Simulation summary

[HISS] Si_2Ge≡Ge• dangling bond with added F, near the SiO₂/relaxed Si₀.₅Ge₀.₅(001) interface, within Si₀.₅Ge₀.₅, 0.9 Å from interface no. 1 (remark: one site in one model; one charge is only metastable; a lower structure may be missing; the passivant doesn't stay bonded at the defect; the defect moves or rebonds away from this site; the same calculation in HSE06 missed its lab check): transition level above valence band of Si0.5Ge0.5 (0/-1) = 1.83 eV, transition level above valence band of Si0.5Ge0.5 (0/-2) = 1.68 eV, transition level above valence band of Si0.5Ge0.5 (-1/-2) = 1.53 eV
[harmonic transition-state theory on r2SCAN+rVV10//rev-vdW-DF2] reaction Ir(CH2CHCHCH2)(Cp)* + O* → Ir(cyclo[CCHCHCHCH])(CH2CHCHCH2)* + OH* on Ir(211) precovered with 7.7 O per nm², periodic surface cell of 1.82 square nanometres (remark: the same calculation in rev-vdW-DF2 missed its lab check on clean surfaces' barriers; may be too fast, as any rise to the separated fragments isn't counted): log10 of the forward rate constant in s⁻¹ (200 °C, per site at unit coverages) = 5.3, log10 of the forward rate constant in s⁻¹ (300 °C, per site at unit coverages) = 6.5, log10 of the forward rate constant in s⁻¹ (400 °C, per site at unit coverages) = 7.4
[BEEF-vdW on rev-vdW-DF2 geometries] bare monoclinic ZrO2(-111), ordered monolayer of the carboxylic acid C12H22O2 (R-COOH → RCOO* + H*, R = undec-10-enyl, H* on a surface anion), 2.25 molecules per nm², 1 per cell (remark: this kind of calculation missed its lab check; such changes were mostly too negative): change in work function on coating (the step in the vacuum level, with no band bending) = -1.06 eV
[G0W0@ωB97X-D3(BJ)//ωB97X-D3(BJ)] gaseous SiHF2I, name: difluoroiodosilane (remark: not checked against measurements): binding energy of occupied level 10 (counted from the highest, with levels of like energy grouped) = 22.1 eV, binding energy of occupied level 11 (counted from the highest, with levels of like energy grouped) = 38.0 eV
[transition-state theory on r2SCAN+rVV10] isolated Nb adatom at a close-packed step edge of Pt(100) (remark: this method missed its lab check on barriers; the adatom is metastable, as it's lower once it enters or rearranges the surface; the program warned about an electronic state): rate per path of descending the step by a hop (25 °C) = 4e-23 s⁻¹, rate per path of descending the step by a hop (100 °C) = 4.3e-16 s⁻¹, rate per path of descending the step by a hop (250 °C) = 4.5e-08 s⁻¹, rate per path of descending the step by a hop (400 °C) = 0.0012 s⁻¹
[r²SCAN] amorphous In-Ga-Zn oxide (In:Ga:Zn = 2:3:1), O atom (bonded to 2 In and 2 Ga; 2.45 Å from the defect) at an O vacancy holding one H (charge -1; as H on metal; the missing O was bonded to 2 In and 2 Ga; nearest metals Ga at 1.8 Å, In at 2.4 Å, Ga at 2.5 Å, In at 3.1 Å and In at 3.3 Å) (remark: not checked against measurements; a learned potential made the glass; it may ionize in a larger cell; metals trap two of the electrons, and in HSE06 such forms are almost never as stable as charge +1; without the cell's charged background, about 0.2 eV higher per unit of positive charge; with the core hole its sign may differ): initial-state O 1s binding-energy shift (relative to its element's mean in the defect-free film) = 0.20 eV, initial-state O 1s binding-energy shift (relative to the same atom without the defect) = 0.66 eV
[r²SCAN] amorphous ternary oxide containing indium and gallium in a mole ratio of 1 to 5, In atom (bonded to 5 O; 2.56 Å from the defect) at interstitial H (charge +1; as a hydroxyl; nearest metals Ga at 2.4 Å, In at 2.6 Å, Ga at 2.7 Å, Ga at 2.9 Å and Ga at 3.0 Å) (remark: not checked against measurements; a learned potential made the glass; without the cell's charged background, about 0.2 eV higher per unit of positive charge; with the core hole its sign may differ): initial-state In 1s binding-energy shift (relative to its element's mean in the defect-free film) = 0.37 eV, initial-state In 1s binding-energy shift (relative to the same atom without the defect) = 0.14 eV
[LDA] polar orthorhombic (Pca21) HfO2 with Y on 6.25% of the cation sites and compensating vacancies on 1.56% of the O sites, with the dopants filling adjacent cation planes in turn, normal to the polar phase's c axis, stress-free, Hf30Y2O63 cell, uniform polarization reversal with the polar and spacer layers swapping roles (remark: not checked against measurements): energy of the reversed state relative to the start, with the dopants left in place = 14.1 meV per formula unit, spontaneous polarization (half the charge switched along c) = 52.1 μC/cm²
[PBEsol ΔSCF on r2SCAN+rVV10 geometries] clean (111) facet of bixbyite-structured In₂O₃, O atom (bonded to H and C, and to In of the surface; donating an H bond to O) of intact adsorbed acetylacetone (enol), surface concentration Γ = 0.56 nm⁻² (remark: at best metastable, as a reacted form is lower): core-level O 1s binding energy (from the vacuum level of the adsorbate-free surface, calibrated to one measured line) = 537.41 eV, core-level O 1s binding-energy shift (relative to the substrate's own line) = 2.30 eV
[harmonic transition-state theory on rev-vdW-DF2] reaction cyclo[C(CH3)(NCH3)N(CH3)SiH2]* → SiH2C(CH3)(NCH3)2* on Ni/Si-terminated NiSi(010) (axes b < a < c) (remark: this method missed its lab check on barriers; the barrier may be far too high, as the path may not begin at the reactant's lowest pose; only an estimate, as no saddle converged): log10 of the backward rate constant in s⁻¹ (300 °C) = 4.2
[r2SCAN+rVV10 on rescaled r2SCAN geometries] hafnium metal (No. 194), boron interstitial migration (remark: the same calculation in r2SCAN missed its lab check on diffusivities): migration barrier for diffusion within the (001) plane (without zero-point energy) = 2.15 eV, migration barrier for diffusion within the (001) plane (with zero-point energy from r2SCAN) = 2.11 eV
[r²SCAN] amorphous ternary oxide containing gallium and zinc in a mole ratio of 1 to 5, O atom (bonded to 1 Ga and 3 Zn at 1.86 to 2.14 Å), quenched sample no. 6, free of defects (remark: such values missed their lab check; a learned potential made the glass): quadrupole coupling C_Q of ¹⁷O = -1.58 MHz, field-gradient asymmetry η = 0.08
[rev-vdW-DF2] (101̄0) surface of AlN with one NH₂ group bonded to each outermost aluminum and one hydrogen atom to each outermost nitrogen, band of the Al-N stretch of NH2 bonded to Al and Hf (2 modes per cell) at the reacting site after the step N-H* + N-Hf(NH2)3* → (N)2Hf(NH2)2* + NH3 (earlier: HfCl4 binds at N-H and loses Cl as HCl, then NH3 replaces the grafted group's Cl with NH2, releasing HCl (three times)), slab model with a cell area of 0.9 nm² (remark: not checked against measurements; the product may have lower forms): infrared intensity (per cell, field normal to the surface) = 4.8 km/mol
[HISS] silicon dangling bond back-bonded to three N atoms with an F atom added, near the interface of Si₃N₄ on the polar faces of GaN, interface 2 between GaN (N face, (0001̄)) and amorphous Si₃N₄, 1.0 Å into the Si₃N₄ (remark: one site in one model; the site was built around H, so may be tight; a lower structure may be missing; not checked against measurements): passivation reaction energy (negative if exothermic) exchanging atoms with F2 molecules (Fermi level at mid-gap of GaN) = -4.81 eV, passivation reaction energy (negative if exothermic) from HF, releasing 1/2 H2 (Fermi level at mid-gap of GaN) = -1.76 eV
[r2SCAN+rVV10] Al,Gd-codoped polar orthorhombic (Pca2_1) Hf₀.₅Zr₀.₅O₂ with Al on 3.12% and Gd on 3.12% of the cation sites and compensating vacancies on 1.56% of the O sites, zero stress, single Hf₁₅Zr₁₅AlGdO₆₃ SQS, single domain, axis 1 ∥ long axis, axis 3 ∥ P (fluorite reference) (remark: not checked against measurements): elastic constant C44 = 83 GPa, elastic constant C55 = 78 GPa, elastic constant C66 = 116 GPa
[HSE06 on r2SCAN geometries] a-InGaZnO (In:Ga:Zn = 3:1:2), O atom (bonded to 1 Ga and 3 Zn; 3.91 Å from the defect) at an O vacancy (charge 0; the missing O was bonded to 3 In; nearest metals In at 1.9 Å, In at 1.9 Å, In at 2.3 Å, Zn at 3.5 Å and Zn at 3.5 Å) (remark: such values missed their lab check; a learned potential made the glass): quadrupole coupling C_Q of ¹⁷O = -3.38 MHz